{"formula": "Mg5SrSbAs3", "sg": "P3m1", "xc": "r²SCAN+rVV10", "closest approach in energy of the next band to the lowest conduction band in the vicinity of the CBM [eV]": 0.12, "limited conduction-band density-of-states mass [m₀]": 1.63}
{"formula": "Aurivillius-phase Nb2Bi2BaO9", "xc": "r²SCAN", "closest approach in energy of the next band to the lowest conduction band in the vicinity of the CBM [eV]": 0.04, "minimum energy spacing between the highest and second-highest valence bands near the band edge [eV]": 0.00}
{"formula": "Ta3Pb2RbO10", "sg": "Amm2", "xc": "r²SCAN", "closest approach in energy of the next band to the lowest conduction band in the vicinity of the CBM [eV]": 0.00, "minimum energy spacing between the highest and second-highest valence bands near the band edge [eV]": 0.16}
{"formula": "Ta3Ca2LiO10", "sg": "I-4m2", "xc": "r²SCAN", "closest approach in energy of the next band to the lowest conduction band in the vicinity of the CBM [eV]": 0.24, "minimum energy spacing between the highest and second-highest valence bands near the band edge [eV]": 0.01}
{"formula": "Ge2HBr·2H2O", "sg": "Cm", "xc": "r²SCAN+rVV10", "closest approach in energy of the next band to the lowest conduction band in the vicinity of the CBM [eV]": 2.17, "minimum energy spacing between the highest and second-highest valence bands near the band edge [eV]": 0.01, "average in-plane me* [m₀]": 0.06}
{"formula": "Si12O23", "sg": "P1", "xc": "r²SCAN", "closest approach in energy of the next band to the lowest conduction band in the vicinity of the CBM [eV]": 0.60, "minimum energy spacing between the highest and second-highest valence bands near the band edge [eV]": 1.19, "energy of the lowest opposite-spin conduction state above the conduction band minimum [eV]": 0.00, "depth of the highest opposite-spin valence state below the valence band maximum [eV]": 0.00, "larger of the average electron and hole effective masses [m₀]": 0.88, "mean effective mass ratio max(me*, mh*)/min(me*, mh*)": 1.16}
{"formula": "Mo2BiRbO8", "sg": "Pccm", "xc": "r²SCAN", "closest approach in energy of the next band to the lowest conduction band in the vicinity of the CBM [eV]": 0.00, "minimum energy spacing between the highest and second-highest valence bands near the band edge [eV]": 0.47, "energy of the lowest opposite-spin conduction state above the conduction band minimum [eV]": 0.00, "depth of the highest opposite-spin valence state below the valence band maximum [eV]": 0.00}
{"formula": "GeMoAsTe2", "sg": "P-3m1", "xc": "r²SCAN", "closest approach in energy of the next band to the lowest conduction band in the vicinity of the CBM [eV]": 0.00, "minimum energy spacing between the highest and second-highest valence bands near the band edge [eV]": 0.14, "⟨mh*⟩ parallel to the layers (r²SCAN) [m₀]": 1.36}
{"formula": "GeBrCl4", "sg": "P-3", "xc": "r²SCAN", "closest approach in energy of the next band to the lowest conduction band in the vicinity of the CBM [eV]": 2.07, "minimum energy spacing between the highest and second-highest valence bands near the band edge [eV]": 0.00, "limited DOS mass of electrons calculated with r2SCAN [m₀]": 1.74}
{"formula": "Ta3InCa2O10", "sg": "P4/mmm", "xc": "r²SCAN", "closest approach in energy of the next band to the lowest conduction band in the vicinity of the CBM [eV]": 0.24, "minimum energy spacing between the highest and second-highest valence bands near the band edge [eV]": 0.58, "energy of the lowest opposite-spin conduction state above the conduction band minimum [eV]": 0.00, "depth of the highest opposite-spin valence state below the valence band maximum [eV]": 0.00}
{"formula": "MoHf2Li10N8", "sg": "C2/m", "xc": "r²SCAN", "closest approach in energy of the next band to the lowest conduction band in the vicinity of the CBM [eV]": 0.02, "minimum energy spacing between the highest and second-highest valence bands near the band edge [eV]": 0.01, "energy of the lowest opposite-spin conduction state above the conduction band minimum [eV]": 0.00, "depth of the highest opposite-spin valence state below the valence band maximum [eV]": 0.00}
{"formula": "Ca3H4Br2", "sg": "I4/mmm", "xc": "r²SCAN+rVV10", "closest approach in energy of the next band to the lowest conduction band in the vicinity of the CBM [eV]": 1.77, "minimum energy spacing between the highest and second-highest valence bands near the band edge [eV]": 1.00, "larger of the average electron and hole effective masses [m₀]": 1.90, "mean effective mass ratio max(me*, mh*)/min(me*, mh*)": 2.24}
{"formula": "NbFeBa2O6", "sg": "P4/mmm", "xc": "r²SCAN", "closest approach in energy of the next band to the lowest conduction band in the vicinity of the CBM [eV]": 0.92, "minimum energy spacing between the highest and second-highest valence bands near the band edge [eV]": 0.91}
{"formula": "Mg2P2Se6", "sg": "R-3", "xc": "r²SCAN", "closest approach in energy of the next band to the lowest conduction band in the vicinity of the CBM [eV]": 0.07, "minimum energy spacing between the highest and second-highest valence bands near the band edge [eV]": 0.25, "⟨mh*⟩ parallel to the layers (r²SCAN) [m₀]": 0.69}
{"formula": "Bi2ThO3S2", "sg": "P4/nmm", "xc": "r²SCAN+rVV10", "closest approach in energy of the next band to the lowest conduction band in the vicinity of the CBM [eV]": 0.00, "minimum energy spacing between the highest and second-highest valence bands near the band edge [eV]": 0.00, "larger of the average electron and hole effective masses [m₀]": 0.24}
{"formula": "PaYSr2O6", "sg": "Fm-3m", "xc": "r²SCAN", "closest approach in energy of the next band to the lowest conduction band in the vicinity of the CBM [eV]": 0.01, "minimum energy spacing between the highest and second-highest valence bands near the band edge [eV]": 0.00}